## supported Zn_6 cluster on a single layer of MoS₂, minimum-energy surface-parallel geometry
r2SCAN+rVV10 results
shortest Zn-Zn bond length in the cluster: 2.54 angstrom
distance to the nearest surface S atom: 2.89 angstrom
net Bader charge of the cluster: 0.70 e
cluster net spin magnetic moment from Hirshfeld analysis: 0.0 μB
adhesion energy of the cluster to the support, without cluster relaxation energy (positive = attractive): 2.05 eV